First-principles data

| Compound | Symmetry | Case | Functional | Minimum Er–O interatomic distance in charge state +1 [Å] | Er dopant offset from the lattice site at q = +1 [Å] | Minimum Er–O interatomic distance in charge state -1 [Å] | Er dopant offset from the lattice site at q = -1 [Å] |
|---|---|---|---|---|---|---|---|
| ordered Hf0.5Zr0.5O2 | P21 | Er at the Zr position, ordered alloy | DD-RSH-CAM | 2.20 | 0.07 | 2.16 | 0.04 |